Q: What does LDA give for the neutral point defect v_As (site 4 of 7) in Ga4Al3As7 [Cm] (28-atom cell, from the pure elements)?
A: The formation energy is 3.20 eV.

Q: What does PBE give for the point defect Na_Zr in ordered Hf0.5Zr0.5 [P-6m2] (1 in 18)?
A: The density of states within about 0.4 eV of the Fermi level is 0.999 states/eV per atom.